DFT results

compound; symmetry; system; theory; remark; result
Au₈Pd; I4/mmm; -; PET-MAD-S 1.6 (machine-learned potential); -; "stiffness matrix element C44 31.17 GPa; Poisson's ratio νH in the Hill approximation 0.404; polycrystalline longitudinal sound velocity 2.945 km s⁻¹; polycrystalline transverse sound velocity 1.181 km s⁻¹; Debye temperature from elastic constants 153.4 K"
RuCaBa₂O₆; Fm3̄m; -; MS-B86bl; not the ground state; "electronic density of states near the Fermi level (within about 0.4 eV) 0.345 states/eV per atom; near-EF spin polarization 91.72 %; maximum site-projected spin moment 1.331 Bohr magnetons"
PtNi₅PdGe₄; P3m1; -; r2SCAN; -; electronic density of states near the Fermi level (within about 0.4 eV) 0.526 states/eV per atom
Cs4TlCl5; I4; (110) surface, 7.6 Å film; N12; doubtful: it includes the strain energy of another functional's geometry; γ_surf 0.1 J/m^2
Ga₄Cu₈Mn₂TiHf; I4/mmm; -; PBEsol; -; heat of formation -0.1 eV atom⁻¹
UCuO4; P21/c; -; LDA; -; calculated Eg 0.0 eV
Ni2CuAl5; R3m; neutral Ni vacancy (12-fold site), 32-atom cell, from the pure elements; HSE06; doubtful: it includes the strain energy of another functional's geometry; formation energy 1.2 eV
AuNb₈ (100); I4/mmm; 19.3-Å-thick slab; PBEsol; -; work function 3.9 eV
InAgPd₂Sc₄ (101̄0); R3̄m; 6.8-Å-thick slab; r2SCAN; -; work function 3.5 eV
Sr₅Ge₂Si; I4/mcm; substitutional gallium on the silicon site, substituted fraction x = 1/4; r²SCAN+SOC; -; electronic density of states near the Fermi level (within about 0.4 eV) 0.576 states/eV per atom
Ir₂Cr; P6̄2m; -; PET-OMat-S (machine-learned potential); -; "G_VRH 152.4 GPa; Hill Young's modulus EH 394.6 GPa; stiffness matrix element C11 531.9 GPa; stiffness matrix element C12 234.9 GPa; stiffness matrix element C13 198.1 GPa; stiffness matrix element C33 560.8 GPa"
ZnMnHg₄Mg₂Te₈; I4̄2m; -; r2SCAN; -; electron effective mass 0.07 m_e
AlAg₇; Fm3̄m; substitutional silicon on the aluminum site, substituted fraction x = 1/4; r²SCAN+SOC; -; electronic density of states near the Fermi level (within about 0.4 eV) 0.232 states/eV per atom
molybdenum trioxide-II; P2₁/m; substitutional bismuth on the molybdenum site, with 25% bismuth; LDA; doubtful: differences from other cells or methods may come from unequal k-meshes, smearings or other settings; maximum site-projected spin moment 0.470 Bohr magnetons
RuCs₄O₄ (100); I4/m; 17.0-Å-thick slab; WC; not the ground state; magnetic moment 0.2 μ_B/atom
Al₃RhCa₂ (101̄0); P6₃/mmc; 4.8-Å-thick slab; PBEsol; doubtful; electronic density of states near the Fermi level (within about 0.2 eV) 0.883 states/eV per atom